DFT results

Crystal & Space group & Case & Method & Remark & Result & experimental value \\
\hline
LiMgCuSn & F-43m & - & DFT-r2SCAN & - & density 5.13 g/cm³; energy above competing phases 140 meV/atom; cohesive energy 2.75 eV/atom; states at Fermi level 0.13 per eV per atom & - \\
AcBi2 & Cmce & - & r²SCAN+rVV10 & - & shear modulus 22 GPa; Young's modulus 58 GPa & - \\
8H-SiC & - & - & DFT-r2SCAN & - & shear modulus 202 GPa; Young's modulus 467 GPa & SiC (phase not stated): shear modulus 187 GPa (ceramic); SiC (α, P63mc): Young's modulus 390 GPa (ceramic, sintered) \\
trigonal DyTaN2S & P3m1 & - & r²SCAN with independent particles and G0W0's gap, at long wavelengths & - & long-wave birefringence by independent particles 0.054; long-wave refractive index by independent particles 2.84 & - \\
LiBiF4 & I41/a & - & DFT-r2SCAN & without LO-TO splitting & top optical phonon 448 cm-1 & - \\
tetragonal MgZrSb & I4/mmm & - & DFT-r2SCAN & - & net moment 0.00 μB/atom & - \\
monoclinic GeB2O5 & C2 & - & DFT-r2SCAN & - & bulk modulus 104 GPa & - \\
hexagonal WO3 & P6cc & temperature: 300 & DFT-r2SCAN & - & lattice thermal conductivity along c at 300 K by the Boltzmann equation in r2SCAN 8.74 W/(m K) & - \\